| Formula | System | Functional | Remark | Mean ΔEB(W 4f) (initial state, relative to the electrode-interior mean) [eV] | Lowest W 4f binding energy shift in the initial-state approximation, relative to the average binding energy in the electrode interior [eV] | Highest W 4f binding energy shift without final-state screening, with zero at the mean line in the electrode interior [eV] |
|---|---|---|---|---|---|---|
| amorphous Al2O3 between W(110) electrodes | model's 47 W atoms bonded to 14 W in the electrode in a stack | PBEsol on r²SCAN geometries | atoms' shifts narrowly missed their lab check; one small model of the interface; the stack has a lower, rebuilt form | 0.00 | -0.06 | 0.06 |